* inward migration of oxygen at the Ni/Si-terminated (111) surface of NiSi, axes b < a < c, the most weakly bound atom of an adsorbed layer of 10.4 O atoms/nm² (8 per cell), with the others left on the surface, from its most stable site on the surface to that up to 2.15 Å deep: r2SCAN+rVV10 on rescaled rev-vdW-DF2 geometries (remark: not checked against measurements; the layer reconstructs the surface, and other reconstructions may be lower; the saddle leads to a state with another adatom moved) overall activation barrier E_a (not ZPE-corrected) 1.38 eV